First-principles data

crystal; symmetry; method; remark; result
Sr2IrPt3Sn4; P-4m2; r2SCAN meta-GGA; elastically unstable; "elastic constant (C11) 128 GPa; elastic constant (C12) 45.6 GPa; elastic constant (C13) 96.7 GPa; elastic constant (C33) 149 GPa; elastic constant (C44) 22.0 GPa; elastic constant (C66) -5.6 GPa"
DyMn2; Cmcm, #63; r2SCAN meta-GGA; -; "elastic constant (C44) 36.9 GPa; elastic constant (C55) 42.6 GPa; elastic constant (C66) 38.5 GPa"
Rb2PbPu3O12; P-1, #2; r2SCAN+U; -; magnetisation 0.076 T
Tm6FeSb2; P-62m, #189; r2SCAN+rVV10; -; "electrons per atom (filled shells, Sb 5p) 3.8; band centre from the Fermi level (filled shells, Sb 5p) -3.18 eV"
MnWO4; Cmcm, #63; r2SCAN+U; -; "nearest neighbours (W–O) 1.76 Å; nearest neighbours (Mn–O) 2.11 Å"
NaAu2; Fd-3m, #227; r2SCAN meta-GGA; -; "interband ε2 (3 eV) 7.5; interband ε2 (5 eV) 3.6"
CrO3; Pmc2_1, #26; r2SCAN+rVV10; -; "hole mass (along c) 3.0 m_e; hole mass (along b) 4.1 m_e; hole mass (along a) 8.3 m_e"
FrYbCdTe3; Cmcm; r2SCAN+rVV10; -; formation energy -1.17 eV/atom